Computed values

Compound & Space group & Theory & Mean electron effective mass [m_e] \\
\hline
La2BiAl3O9 & Cmmm & LAK & 0.72 \\